DFT results

Within r2SCAN+rVV10 on r2SCAN geometries, the recoil ejection of HfCl3 from the surface of amorphous HfO₂ after 5.0 per nm² O-to-2 Cl replacements on the bare surface (kick along the outward normal to the group HfCl3 as a whole, which has 1 Hf-O and 2 Hf-Cl bonds to the surface and whose Hf lies 1.94 Å below the highest atom, 1.19 nm² cell at 0 K) (remark: not checked against measurements; a learned potential made the glass) is found to have a frozen-atom removal energy (to take neutral HfCl3 far away with every atom frozen) of 7.25 eV.
The recoil ejection of H from the surface of p(2×2)-reconstructed Ge(100) slab (initially adsorbate-free, tilted dimers) with HCl added at an areal density of 1.6 nm⁻² (kick along the outward normal to the H atom, which has 1 H-Ge bond to the surface and lies 0.51 Å below the highest atom, 1.28 nm² cell at 0 K) was studied in RPBE on r2SCAN geometries (remark: the same calculation in r2SCAN missed its lab check on differences between elements' cohesive energies), where its frozen-atom removal energy (to take neutral H far away with every atom frozen) equals 2.92 eV.
The recoil ejection of SiH3 from the surface of HCl-treated Si(111) (starting termination of one H per top Si, uptake of 3.5 HCl per nm²) (kick along the outward normal to the group SiH3 as a whole, which has 1 Si-Si bond to the surface and whose Si lies 0.89 Å below the highest atom, 1.15 nm² cell at 0 K) was studied in HSE06 on r2SCAN geometries (remark: the same calculation in r2SCAN missed its lab check on differences between elements' cohesive energies), where its frozen-atom removal energy (to take neutral SiH3 far away with every atom frozen) equals 3.04 eV.